According to hybrid DFT (HSE06), a Cd–Mg defect pair (CdGa–MgGa) in GaP (gallium monophosphide) (charge -1, spin 1/2, about Cs symmetry, nucleus: P with 3 Ga at 2.33 to 2.35 Å and 1 Cd at 2.52 Å, 3.92 Å from the atom with the most spin) (remark: the isotropic part lacks core polarization) has a ³¹P principal hyperfine coupling constant (smallest in magnitude) of 17.2 MHz, a ³¹P hyperfine parameter Ayy (principal value of intermediate magnitude) of 18.7 MHz and a ³¹P principal hyperfine coupling constant (largest in magnitude) of 186 MHz.
At the r2SCAN on HSE06 geometries level, an Y–N defect pair (Y_Al–N_i) in AlN (aluminium nitride) (charge +2, spin 1/2, about C1 symmetry, nucleus: Al with 5 N at 1.86 to 2.14 Å and 2 Al at 2.61 to 2.62 Å, 1.88 Å from the atom with the most spin) (remark: the isotropic part lacks core polarization) shows an isotropic hyperfine parameter a for ²⁷Al of 4.11 MHz and an axial part b of the aluminum-27 hyperfine interaction (A∥ = A_iso + 2b) of 3.75 MHz.
At the rev-vdW-DF2//r2SCAN+rVV10 level, the removal of one surface atom as YF3(g) on Y2O3(111) (bixbyite phase, fluorinated, 3.1 μ-F/nm²) + 4.1 adsorbed HF/nm² (1.94 nm² cell) (remark: not checked against measurements; a rebuilt layer, which a real surface needn't reach; an upper bound) shows a lowest removal energy found among the sites, with any ligands supplied by the surface of 6.35 eV.
At the HSE06 ΔSCF on r2SCAN geometries level, a C–Sr defect pair (CO–SrHf) in monoclinic hafnium(IV) oxide (charge +2, on the O site with 3 Hf at 2.04 to 2.14 Å, atom: O with 1 C at 1.30 Å, 2 Hf at 2.17 to 2.41 Å and 1 Sr at 2.36 Å, 1.3 Å from the defect) (remark: such values missed their lab check) shows an oxygen 1s core-electron binding energy minus its value at the same site in the defect-free lattice of 3.37 eV and an O 1s core-level shift with respect to the site-averaged pristine bulk value of 3.11 eV.
At the HSE06//r2SCAN+rVV10 level, a structurally rearranged, initially clean (001) face of monoclinic ZrO2 with 5.6 oxygen atoms per square nanometer each replaced by 2 F (1.07 nm² cell) shows a valence-band maximum (VBM) of the upper half-slab on the absolute vacuum scale of -9.75 eV and a local LUMO energy in the slab's upper half (vacuum level as zero) of -3.99 eV.
At the transition-state theory on RPBE with r2SCAN+rVV10's prefactor level, Ge/Mg(0001) (single adatom) (remark: the same calculation in r2SCAN+rVV10 missed its lab check on barriers; the prefactor is assumed, and may be tenfold off) shows a Γex per path for adatom exchange with a surface atom at 25 °C of 150000 s⁻¹, a Γex per path for adatom exchange with a surface atom at 100 °C of 4.3e+06 s⁻¹, a Γex per path for adatom exchange with a surface atom at 250 °C of 1.9e+08 s⁻¹ and a Γex per path for adatom exchange with a surface atom at 400 °C of 1.6e+09 s⁻¹.
At the CCSD(T)//ωB97X-D3(BJ) level, the gas-phase ligand exchange TiI4 + In(CH3)3 → Ti(CH3)I3 + In(CH3)2I (remark: not checked against measurements) shows a ΔHr(T = 298 K) of -19.3 kJ mol⁻¹.
According to ωB97M-V//r2SCAN+rVV10 with a CCSD(T) cluster correction, the ligand transfer F* + SiCl(CH3)3 → Cl* + SiF(CH3)3, which hands Cl to a top Si atom (originally bonded to 3 N and 1 F) on β-Si3N4(0001) facet functionalized with F at 6.0/nm² and NH at 6.0/nm² (1.50 nm² cell) (remark: not checked against measurements) has an adsorption energy of the unreacted molecule (negative = exothermic) of -0.49 eV, a net reaction energy including product desorption, relative to the separated reactants of 0.24 eV, a ΔE from separated reactants to adsorbed products, prior to desorption of -0.36 eV and a product desorption energy of 0.60 eV.
At the binary-encounter-Bethe (BEB) theory on G0W0 levels//ωB97X-D3(BJ) level, gaseous HfCl(NMe2) (name: chloro(dimethylamido)hafnium) (remark: not checked against measurements; the spin-orbit correction may lower a closed shell slightly too much) shows a total electron-impact ionization cross section at 50 eV of 17.3 Å², a total electron-impact ionization cross section at 70 eV of 17.7 Å², a total electron-impact ionization cross section at 100 eV of 16.8 Å², a total electron-impact ionization cross section at 200 eV of 13.0 Å², a total electron-impact ionization cross section at 500 eV of 7.45 Å² and a total electron-impact ionization cross section at 1000 eV of 4.48 Å².
At the transition-state theory with Eckart tunneling on ωB97M-V//ωB97X-D3(BJ) level, the reaction of MoCl2F2 with HF to form MoClF3 and HCl in the gas phase (remark: this method missed its lab check on rates) shows a log10 of the reaction efficiency k/k_coll at 100 °C in the high-pressure limit of -9.5, a log10 of the reaction efficiency k/k_coll at 200 °C in the high-pressure limit of -8.4, a log10 of the reaction efficiency k/k_coll at 300 °C in the high-pressure limit of -7.6 and a log10 of the reaction efficiency k/k_coll at 400 °C in the high-pressure limit of -7.0.
According to RPBE//rev-vdW-DF2, *CH2C(O)CHCHCHC → *CH2C(O)CCHCHC + *H over Pt(111) has an energy barrier for the surface reaction from the adsorbed initial state of 0.38 eV.
According to hybrid DFT (HSE06), a Mn–F defect pair (Mn_Ga–F_i) in GaN (gallium mononitride) (charge 0, spin 3/2, about Cs symmetry, nucleus: Ga with 4 N at 1.93 to 1.96 Å, 3.19 Å from the atom with the most spin, mean of 2 alike) (remark: the isotropic part lacks core polarization) has a smallest-magnitude principal value of the ⁶⁹Ga hyperfine tensor of 20.3 MHz, a middle principal value of A(⁶⁹Ga) by magnitude of 21.2 MHz and a ⁶⁹Ga principal hyperfine coupling constant (largest in magnitude) of 22.4 MHz.